{"formula": "Pd3Cu13", "sg": "Amm2", "xc": "r²SCAN", "density of states at the Fermi level [per eV per atom]": 0.29}